Calculated properties

According to PBE+D3(BJ), ZrSnS4 (P2/m) (at 1.5 GPa) has a longest Zr–neighbour distance in the first coordination sphere of 2.593 Å and a ΔV/V of -3.848 %.

According to DFT-r2SCAN, HfZrSiGe (Pm) (+2% biaxial strain in the (001) plane) has a longest Zr–neighbour distance in the first coordination sphere of 3.053 Å and a strain component in the direction normal to (001) of -1.710 %.

According to DFT (LDA), ZrW2TiSi4 (Pmm2) has a longest Zr–neighbour distance in the first coordination sphere of 2.974 Å.

According to DFT-PBEsol, Zr2CoNiIn (Cmmm) (-1.5% biaxial strain in the (001) plane) has a longest Zr–neighbour distance in the first coordination sphere of 2.688 Å and a strain component in the direction normal to (001) of 1.789 %.

According to DFT-r2SCAN, Zr2TiGeO8 (Cm) (-2.4% biaxial strain in the (010) plane) has a longest Zr–neighbour distance in the first coordination sphere of 2.199 Å and a strain component in the direction normal to (010) of 2.004 %.

According to DFT-PBE, Hf3Zr2C2N3 (Cm) (+3% biaxial strain in the (100) plane) has a longest Zr–neighbour distance in the first coordination sphere of 2.421 Å and a strain component in the direction normal to (100) of -1.555 %.

At the DFT-PBEsol level, ordered Hf0.25Zr0.75O2 (Pm) (-1.2% biaxial strain in the (001) plane) shows a longest Zr–neighbour distance in the first coordination sphere of 2.216 Å and a strain component in the direction normal to (001) of 1.092 %.

At the DFT-PBEsol level, HfZr2TiO8 (C222) (+0.8% uniaxial strain along [001]) shows a longest Zr–neighbour distance in the first coordination sphere of 2.162 Å and an average Poisson strain of -0.339 %.

According to DFT-r2SCAN, Al2ZrO5 (Cmcm) has a longest Zr–neighbour distance in the first coordination sphere of 2.275 Å.

According to DFT-PBE, ordered Zr0.5Ti0.5Si (Pmn21) (-0.8% biaxial strain in the (010) plane) has a longest Zr–neighbour distance in the first coordination sphere of 2.954 Å and a strain component in the direction normal to (010) of 0.687 %.

According to DFT-PBE, RbLaZr2O6 (Amm2) (+2.4% biaxial strain in the (001) plane) has a longest Zr–neighbour distance in the first coordination sphere of 2.176 Å and a strain component in the direction normal to (001) of -1.632 %.

At the DFT-PBE level, Zr2CN (C2/m) (+1.2% biaxial strain in the (001) plane) shows a longest Zr–neighbour distance in the first coordination sphere of 2.382 Å and a strain component in the direction normal to (001) of -0.596 %.

According to DFT (LDA), ordered Zr0.5Ti0.5O2 (Cmmm) (+3% uniaxial strain along [001]) has a longest Zr–neighbour distance in the first coordination sphere of 2.077 Å and an average Poisson strain of -1.006 %.

According to DFT-PBE, ZrVW (Imma) has a longest Zr–neighbour distance in the first coordination sphere of 3.255 Å.

At the DFT-PBE level, Zr2TiPdSi4 (Pm) (-2.4% biaxial strain in the (001) plane) shows a longest Zr–neighbour distance in the first coordination sphere of 3.248 Å and a strain component in the direction normal to (001) of 3.647 %.

At the DFT-PBEsol level, HfZrTi2O8 (C222) (+1.2% uniaxial strain along [001]) shows a longest Zr–neighbour distance in the first coordination sphere of 2.158 Å and an average Poisson strain of -0.497 %.

According to DFT-PBE, Hf2Zr4C3N3 (C2/m) (+2.4% biaxial strain in the (100) plane) has a longest Zr–neighbour distance in the first coordination sphere of 2.381 Å and a strain component in the direction normal to (100) of -1.198 %.

According to DFT-PBE, ferroelectric orthorhombic ZrO2 (-1.5% uniaxial strain along [010]) has a longest Zr–neighbour distance in the first coordination sphere of 2.293 Å and an average Poisson strain of 0.432 %.

At the DFT-PBEsol level, Zr2NiZnAl2 (C2/m) (-3% biaxial strain in the (001) plane) shows a longest Zr–neighbour distance in the first coordination sphere of 3.436 Å and a strain component in the direction normal to (001) of 2.712 %.

At the DFT-PBEsol level, ZrTi6N7 (C2/m) (+1.5% biaxial strain in the (001) plane) shows a longest Zr–neighbour distance in the first coordination sphere of 2.221 Å and a strain component in the direction normal to (001) of -0.812 %.

According to DFT-PBE, HfZrO4 (Pc) (+1.5% biaxial strain in the (001) plane) has a longest Zr–neighbour distance in the first coordination sphere of 2.317 Å and a strain component in the direction normal to (001) of -1.294 %.

According to DFT-PBEsol, ZrPtGe2 (Pmn21) has a longest Zr–neighbour distance in the first coordination sphere of 3.244 Å.

At the DFT-PBE level, BaSc2ZrS4 (C2/m) (-0.75% biaxial strain in the (001) plane) shows a longest Zr–neighbour distance in the first coordination sphere of 2.729 Å and a strain component in the direction normal to (001) of 0.790 %.

At the DFT-PBEsol level, Hf2Zr2AuCu (C2/m) (-4.5% biaxial strain in the (010) plane) shows a longest Zr–neighbour distance in the first coordination sphere of 3.375 Å and a strain component in the direction normal to (010) of 5.208 %.

At the PBE+D3(BJ) level, BaZrTe6 (Amm2) (-1.5% biaxial strain in the (001) plane) shows a longest Zr–neighbour distance in the first coordination sphere of 3.157 Å and a strain component in the direction normal to (001) of 0.683 %.

At the DFT-PBEsol level, LuZr (Cm) (-2.4% uniaxial strain along [010]) shows a longest Zr–neighbour distance in the first coordination sphere of 3.367 Å and an average Poisson strain of 0.532 %.

At the DFT-PBEsol level, Zr4PtZn (C2/m) (+1% uniaxial strain along [100]) shows a longest Zr–neighbour distance in the first coordination sphere of 3.762 Å and an average Poisson strain of -0.378 %.

According to DFT-PBEsol, Pb2ZrTiO6 (Amm2) (at 15 GPa) has a longest Zr–neighbour distance in the first coordination sphere of 2.183 Å and a ΔV/V of -9.133 %.

At the DFT-PBE level, ordered Zr0.4Ti0.6N (C2/m) (+1.2% uniaxial strain along [001]) shows a longest Zr–neighbour distance in the first coordination sphere of 2.313 Å and an average Poisson strain of -0.319 %.